At the r2SCAN on r2SCAN+rVV10 geometries level, a C atom (in C7H20NSi, which has no bond to the surface; bonded to 2 H, N and C; one of 2 alike) of reacted SiMe3(NEt2) (turned into C7H20NSi (with H from the slab, with no bond to the surface)) on amorphous SiO₂ surface at a coverage of 4.1 OH per nm² (surface coverage 0.69 nm⁻²) (remark: one small patch, and a learned potential made the glass; the surface is metastable, as it has a lower form; other products may be lower) shows a net Bader charge of the carbon atom in the ground state of 0.30 e, a Bader atomic charge q(C) in the core-hole final state, hole charge counted of -0.76 e and an adsorbate Bader electron gain in the core-hole state (overstates charge transfer) of 0.06.
At the r2SCAN on r2SCAN+rVV10 geometries level, a C atom (in CH3; bonded to 3 H, and to 3 Ru of the surface) of the adsorbed product of the step InMe3 → InMe2* + Me* on bare Ru(0001) (coverage 0.99 per nm²) (remark: the product may have lower forms) shows a net Bader charge of the carbon atom in the ground state of -0.45 e, a Bader atomic charge q(C) in the core-hole final state, hole charge counted of -1.20 e and an adsorbate Bader electron gain in the core-hole state (overstates charge transfer) of 0.71.